## tetragonal Ca₂Sb in I4/mmm
r²SCAN+rVV10 results
net magnetic moment: 0.00 μB/atom

## PbZrSe3 in Pnma
DFT (r2SCAN) results
net magnetic moment: 0.00 μB/atom

## antiperovskite manganese copper nitride
DFT-PBE results
net magnetic moment: 0.00 μB/atom

## LaPt in Fm-3m
DFT-PBE results
net magnetic moment: 0.00 μB/atom

## orthorhombic YSnSi in Cmcm
DFT (r2SCAN) results
net magnetic moment: 0.00 μB/atom

## monoclinic Li₅AlS₄ in P2₁/m
hybrid DFT (HSE06) results
net magnetic moment: 0.00 μB/atom

## RhCd in Pm-3m
DFT (r2SCAN) results
net magnetic moment: 0.00 μB/atom

## monoclinic Hg₄B₄O₈·H₂O in C2
DFT (r2SCAN) results
net magnetic moment: 0.00 μB/atom

## orthorhombic disilicon dinitride oxide in Cmc2₁
r²SCAN+rVV10 results
net magnetic moment: 0.00 μB/atom

## cubic thallous fluoride in Fm3̄m
optB86b-vdW results
net magnetic moment: 0.00 μB/atom

## Ir3CdB4 in P63/m
DFT-PBEsol results
net magnetic moment: 0.00 μB/atom

## BaAgBr3 in Cmcm
r²SCAN+rVV10 results
net magnetic moment: 0.00 μB/atom

## GaPN2 in P21
hybrid DFT (HSE06) results
net magnetic moment: 0.00 μB/atom

## hexagonal CaGaSn in P6₃/mmc
DFT (r2SCAN) results
net magnetic moment: 0.00 μB/atom

## trigonal K₂LiCoH₆ in P3̄m1
DFT (r2SCAN) results
net magnetic moment: 0.00 μB/atom

## orthorhombic potassium metazirconate in Cmc2₁
DFT (r2SCAN) results
net magnetic moment: 0.00 μB/atom

## Rb2PtCl4F2 in I4/mmm
r²SCAN+rVV10 results
net magnetic moment: 0.00 μB/atom

## orthorhombic Y₃Tc₃Ga₈ in Immm
DFT (r2SCAN) results
net magnetic moment: 0.00 μB/atom

## orthorhombic La₅Mg in Cmmm
DFT-PBEsol results
net magnetic moment: 0.00 μB/atom

## YAgSe2 in P212121
DFT (r2SCAN) results
net magnetic moment: 0.00 μB/atom

## orthorhombic Y₃Os₂Ge₃ in Cmcm
DFT-PBE results
net magnetic moment: 0.00 μB/atom

## trigonal Ca₂SnPBr₅ in P3m1
r²SCAN+rVV10 results
net magnetic moment: 0.00 μB/atom

## FrUTaO6 in P21
DFT (r2SCAN) results
net magnetic moment: 0.00 μB/atom

## orthorhombic GaAl₂AsSe₃ in Pmm2
r²SCAN+rVV10 results
net magnetic moment: 0.00 μB/atom

## WAl3B8 in R-3m
DFT (r2SCAN) results
net magnetic moment: 0.00 μB/atom

## orthorhombic MoIrGe in Pnma
DFT (r2SCAN) results
net magnetic moment: 0.00 μB/atom

## cubic yttrium scandium gallium garnet in Ia3̄d
DFT (r2SCAN) results
net magnetic moment: 0.00 μB/atom

## β-GaAlO₃
hybrid DFT (HSE06) results
net magnetic moment: 0.00 μB/atom

## Na3MgP in P4/nmm
r²SCAN+rVV10 results
net magnetic moment: 0.00 μB/atom

## hexagonal Ca₂Mg₃Al in P6₃/mmc
DFT (r2SCAN) results
net magnetic moment: 0.00 μB/atom

## monoclinic CsP₂ in P2₁/m
r²SCAN+rVV10 results
net magnetic moment: 0.00 μB/atom

## ReB2-type osmium diboride
HSE06+D3 results
net magnetic moment: 0.00 μB/atom